Simulation summary

Ag2GeTe3 [Imm2] | MS-B86bl | density of states within about 0.2 eV of the Fermi energy: 0.190 states/eV per atom
Zr3Rh2NiGa3 [P-62m] | DFT (PBEsol) | density of states within about 0.2 eV of the Fermi energy: 0.540 states/eV per atom | G_VRH: 69.44 GPa | modulus of elasticity (Hill average): 182.5 GPa | stiffness matrix element C11: 256.6 GPa | stiffness matrix element C12: 106.2 GPa | stiffness matrix element C13: 136.8 GPa
Sc3TiSn2N2 [P3m1] | WC | density of states within about 0.2 eV of the Fermi energy: 0.403 states/eV per atom
TaZrCGe [P-6m2] | DFT (PBEsol) | density of states within about 0.2 eV of the Fermi energy: 0.530 states/eV per atom | G_VRH: 62.75 GPa | modulus of elasticity (Hill average): 169.6 GPa | stiffness matrix element C11: 227.5 GPa | stiffness matrix element C12: 175.8 GPa | stiffness matrix element C13: 157.4 GPa
CaP2 [P21/m], same cell size and shape as CaAs2 | DFT-LDA | density of states within about 0.2 eV of the Fermi energy: 0.238 states/eV per atom
LiMgPtSb [F-43m] | r2SCAN meta-GGA | density of states within about 0.2 eV of the Fermi energy: 0.089 states/eV per atom
In2SbTe [P4/mmm] | r2SCAN meta-GGA | density of states within about 0.2 eV of the Fermi energy: 0.311 states/eV per atom | Fermi velocity averaged over the Fermi surface: 10.26 10⁵ m/s | Drude ħω_p (rms average over x, y and z): 5.861 eV | ωp (basal plane): 5.885 eV | c-axis Drude plasma frequency: 5.813 eV | ⟨ρλ⟩ (orientational average): 16.84 10⁻¹⁶ Ω m²
Zr2O [P-3m1] | DFT-LDA | density of states within about 0.2 eV of the Fermi energy: 0.330 states/eV per atom | Fermi velocity averaged over the Fermi surface: 4.683 10⁵ m/s
Cu3In4 [R-3m] | OFR2 | density of states within about 0.2 eV of the Fermi energy: 0.327 states/eV per atom
Hf6NiGe2 [P-62m] | LDA (VWN) | density of states within about 0.2 eV of the Fermi energy: 0.969 states/eV per atom
purple plague (AuAl2) [Fm-3m] | GW (G₀W₀@PBE) | density of states within about 0.2 eV of the Fermi energy: 0.296 states/eV per atom | Fermi velocity averaged over the Fermi surface: 11.12 10⁵ m/s
TaNb2Mo3 [P4/mmm] | TPSS | density of states within about 0.2 eV of the Fermi energy: 0.608 states/eV per atom
Heusler MnCo2Ti [Fm-3m] | r2SCAN meta-GGA (remark: doubtful) | density of states within about 0.2 eV of the Fermi energy: 0.349 states/eV per atom | Fermi velocity averaged over the Fermi surface: 4.155 10⁵ m/s | DOS spin polarization near EF: 79.11 % | largest on-site spin moment: 3.406 μ_B
Ti2C [P-3m1] | DFT-LDA | density of states within about 0.2 eV of the Fermi energy: 0.728 states/eV per atom | Fermi velocity averaged over the Fermi surface: 2.487 10⁵ m/s
SrMgZn2Al2 [P-3m1] | DFT (PBEsol) | density of states within about 0.2 eV of the Fermi energy: 0.398 states/eV per atom | Drude ħω_p (rms average over x, y and z): 4.906 eV | ωp (basal plane): 5.035 eV | c-axis Drude plasma frequency: 4.636 eV | ⟨ρλ⟩ (orientational average): 15.30 10⁻¹⁶ Ω m² | resistivity–mean free path product in the basal plane: 14.59 10⁻¹⁶ Ω m²
TiCuZnAl [F-43m] | rev-vdW-DF2 | density of states within about 0.2 eV of the Fermi energy: 0.554 states/eV per atom | Fermi velocity averaged over the Fermi surface: 3.270 10⁵ m/s
Ti2TaVGe2 [P-4m2], same cell size and shape as Ti2ZrVGe2 | r2SCAN meta-GGA | density of states within about 0.2 eV of the Fermi energy: 0.585 states/eV per atom
HfMoSi2C4 [P3m1], (0001) biaxial strain, ε = -1% | rev-vdW-DF2 (remark: doubtful: the average over energy may be far from the value at the Fermi level itself, and can even change the other way) | density of states within about 0.2 eV of the Fermi energy: 0.411 states/eV per atom
D022 VNi3, [001] axis strained uniaxially by +0.8% | r2SCAN meta-GGA | density of states within about 0.2 eV of the Fermi energy: 0.629 states/eV per atom | Fermi velocity averaged over the Fermi surface: 2.890 10⁵ m/s | strain energy: 0.522 meV/atom | stress along the uniaxial loading direction (positive for tension): 1.729 GPa
Ti6InSn2 [P-62m] | HSE06 hybrid DFT | density of states within about 0.2 eV of the Fermi energy: 0.545 states/eV per atom
CoPtSe4 [P2/m] | SG4 | density of states within about 0.2 eV of the Fermi energy: 0.348 states/eV per atom
TiNbCN [P-3m1], on the lattice of TiMoCN | DFT (PBEsol) | density of states within about 0.2 eV of the Fermi energy: 0.423 states/eV per atom
ZnAl2SnBi4 [I-42m] | TASK | density of states within about 0.2 eV of the Fermi energy: 0.010 states/eV per atom
CrIrTe [Cmcm], [010]–[001] shear strain: +3.6% | DFT-LDA | density of states within about 0.2 eV of the Fermi energy: 0.409 states/eV per atom